ordered AgGa0.25Al0.75 [#12]; r²SCAN; electrons per atom (filled shells, Ag 4d) 9.8; band centre from the Fermi level (filled shells, Ag 4d) -5.65 eV; electrons per atom (filled shells, Ga 4s) 1.3; band centre from the Fermi level (filled shells, Ga 4s) -6.19 eV; electrons per atom (filled shells, Ga 4p) 2.4; band centre from the Fermi level (filled shells, Ga 4p) -3.89 eV
CaSc2SiN4 [Cmcm]; r²SCAN; bulk modulus 174 GPa
Na2SeF6 [P-31m]; r²SCAN; electrons per atom (filled shells, Se 4p) 1.6; band centre from the valence band top (filled shells, Se 4p) -6.23 eV; electrons per atom (filled shells, F 2p) 5.5; band centre from the valence band top (filled shells, F 2p) -3.16 eV
Hf4Ti3 [#176]; r²SCAN; permittivity at 633 nm (ε1) 1.7; permittivity at 633 nm (ε2) 28
TlFeVS3 [#11]; r²SCAN; magnetic moment 0.0 μB per atom
LaScRuSi2 [I-4m2]; r²SCAN; electrons per atom (filled shells, Ru 4d) 7.5; band centre from the Fermi level (filled shells, Ru 4d) -1.91 eV; electrons per atom (filled shells, Si 3p) 3.0; band centre from the Fermi level (filled shells, Si 3p) -2.65 eV
BaAgInTe3 [P21/m]; r²SCAN+rVV10; elastic constant (C11) 36.3 GPa; elastic constant (C12) 22.7 GPa; elastic constant (C13) 32.8 GPa; elastic constant (C22) 64.0 GPa; elastic constant (C23) 25.5 GPa; elastic constant (C33) 36.7 GPa
CaY2Ag3In3 [#38]; r²SCAN; mean Bader basin volume (Ca) 14.2 Å³; mean Bader basin volume (Y) 17.1 Å³; mean Bader basin volume (Ag) 26.7 Å³; mean Bader basin volume (In) 27.3 Å³
AgNi2F6 [P-1]; r²SCAN+U; effective density of valence states at 300 K 1.6e+20 per cm³; distance to the next valence band of its spin 0.08 eV; distance to the valence top of the other spin 0.21 eV
KRhO2 [#194]; HSE; theoretical band gap 3.2 eV
Pd8Cu2Ga [C2/m]; r²SCAN; resistivity times mean free path along worst axis 16.9 ×10⁻¹⁶ Ω m²
Mg3Ir3Ga2B [#189]; r²SCAN; permittivity at 633 nm (ε1) 8.2; permittivity at 633 nm (ε2) 15
Sc2MnPdC [#123]; r²SCAN; electrons per atom (filled shells, C 2p) 3.6; band centre from the Fermi level (filled shells, C 2p) -3.19 eV
MnNpO4(OH)2 [#2]; HSE; theoretical least direct gap 2.22 eV
Sc3Co2Zn9 [#71]; r²SCAN; states at the Fermi level 0.53 per eV per atom
Y4MgZnAl2 [#166]; r²SCAN; permittivity at 633 nm (ε1) 1.9; permittivity at 633 nm (ε2) 26
C4H10Cu2I2N2 [C2/c]; HSE; theoretical band gap 3.8 eV
TiZn16 [#63]; r²SCAN; formation energy -0.1 eV per atom
NiPS [Pbcn]; r²SCAN+rVV10; mean Bader basin volume (Ni) 12.2 Å³; mean Bader basin volume (P) 14.7 Å³; mean Bader basin volume (S) 19.8 Å³
C22H15Cl2O6P [P1]; r²SCAN+rVV10; elastic constant (C11) 24.8 GPa; elastic constant (C12) 5.8 GPa; elastic constant (C13) 7.5 GPa; elastic constant (C22) 19.3 GPa; elastic constant (C23) 9.3 GPa; elastic constant (C33) 22.9 GPa
HfVGe [#139]; r²SCAN; mean Bader charge (Hf) 1.36 e; mean Bader charge (V) 0.49 e; mean Bader charge (Ge) -1.85 e
Na3Mn2US6 [C2/m]; r²SCAN; electron mass (at 9° from [101]) 5.9 m_e; electron mass (along b) 10 m_e; electron mass (at 5° from [10−1]) 14 m_e
SnAsSe4 [C2/m]; r²SCAN+rVV10; permittivity at 633 nm (ε1) 9.7; permittivity at 633 nm (ε2) 5.0
TlZn2F5 [#63]; r²SCAN; formation energy -2.4 eV per atom
RaSrCrAmO6 [C2/c]; HSE; theoretical least direct gap 2.34 eV
CeTe2Br2 [#12]; r²SCAN+rVV10; electron mass within layers 3.7 m_e; electron density of states mass 5.1 m_e; effective density of conduction states at 300 K 2.9e+20 per cm³; distance to the next conduction band of its spin 0.27 eV; hole mass 4.5 m_e; hole mass within layers 6.1 m_e
Na2CO3 [C2/m]; r²SCAN shifted to the HSE06 gap; refractive index at long wavelengths 1.52; electronic permittivity 2.32; refractive index at 589 nm 1.54; birefringence at long wavelengths 0.158; birefringence at 589 nm 0.166; Abbe number 64; vs measured: refractive index 1.535 (powder)
YFe11Si [#12]; r²SCAN; states at the Fermi level 0.66 per eV per atom
NaSn2(AsO4)3 [R-3c]; r²SCAN; r2SCAN gap without the coupling 2.92 eV
CrRh4Pt4 [#139]; r²SCAN; formation energy -0.2 eV per atom
Na3Y2UTe6 [#12]; r²SCAN+rVV10; energy above hull 2 meV/atom; cohesive energy 4.19 eV/atom; density 5.45 g/cm³; formation energy with spin-orbit coupling -1.417 eV/atom
FeTeCl7 [#1]; r²SCAN+U+rVV10; elastic constant (C24) 0.0 GPa; elastic constant (C25) -0.7 GPa; elastic constant (C26) -0.8 GPa; elastic constant (C34) 0.6 GPa; elastic constant (C35) 0.1 GPa; elastic constant (C36) 0.0 GPa